DFT results

## first transition state in the aqueous cleavage of the Ti-O bond of Ti(OSiH3)2(OH)-OSiH3 (a cluster model of a silicate of Ti) by H2O2 (keeping its O-O bond), 3 further explicit waters, etchant at 1 mol/L, a path on which the metal first binds the new group; at this point: Ti-O forms
B3LYP-D4/C-PCM results
Ti-O distance (bond to the leaving group): 1.847 Å
magnitude of the imaginary frequency: 156 cm-1
Ti-O distance (forming bond): 2.555 Å
angle between the forming bond and the bond to the leaving group: 75 degrees